First-principles data

Crystal; Symmetry; Method; Result
CuMnHf2; No. 225; r2SCAN; "electrons per atom (filled shells, Hf 5d) 3.2; band centre from the Fermi level (filled shells, Hf 5d) -2.16 eV; electrons per atom (filled shells, Mn 3d) 6.0; band centre from the Fermi level (filled shells, Mn 3d) -1.13 eV; electrons per atom (filled shells, Cu 3d) 9.6; band centre from the Fermi level (filled shells, Cu 3d) -3.64 eV"
ZnZr2ScN; No. 123; r2SCAN; "electrons per atom (filled shells, Sc 3d) 1.9; band centre from the Fermi level (filled shells, Sc 3d) -2.03 eV; electrons per atom (filled shells, Zr 4d) 3.1; band centre from the Fermi level (filled shells, Zr 4d) -2.11 eV; electrons per atom (filled shells, Zn 3d) 9.9; band centre from the Fermi level (filled shells, Zn 3d) -6.94 eV"
Au2InBi; Pmmn; r2SCAN; "electrons per atom (filled shells, Au 5d) 9.6; band centre from the Fermi level (filled shells, Au 5d) -4.91 eV; electrons per atom (filled shells, In 5s) 1.4; band centre from the Fermi level (filled shells, In 5s) -5.41 eV; electrons per atom (filled shells, In 5p) 2.0; band centre from the Fermi level (filled shells, In 5p) -3.56 eV"
U2(C2O4)F6·2H2O; No. 15; r²SCAN+U; "electrons per atom (filled shells, C 2p) 1.8; band centre from the valence band top (filled shells, C 2p) -7.19 eV; electrons per atom (filled shells, O 2p) 4.7; band centre from the valence band top (filled shells, O 2p) -4.37 eV; electrons per atom (filled shells, F 2p) 5.5; band centre from the valence band top (filled shells, F 2p) -4.41 eV"
CoCuOS; No. 11; r2SCAN; "electrons per atom (filled shells, Cu 3d) 9.2; band centre from the Fermi level (filled shells, Cu 3d) -2.79 eV; electrons per atom (filled shells, Co 3d) 7.5; band centre from the Fermi level (filled shells, Co 3d) -2.71 eV; electrons per atom (filled shells, O 2p) 5.1; band centre from the Fermi level (filled shells, O 2p) -4.43 eV"
Ca2C2I; No. 2; r2SCAN; "electrons per atom (filled shells, C 2p) 3.5; electrons per atom (filled shells, I 5p) 5.7; band centre from the Fermi level (filled shells, I 5p) -5.19 eV"
GeOSe; Cc; r2SCAN; "electrons per atom (filled shells, Se 4p) 4.3; band centre from the valence band top (filled shells, Se 4p) -2.11 eV"
AgPt2PdB; No. 123; r2SCAN; "electrons per atom (filled shells, B 2p) 2.5; band centre from the Fermi level (filled shells, B 2p) -5.35 eV"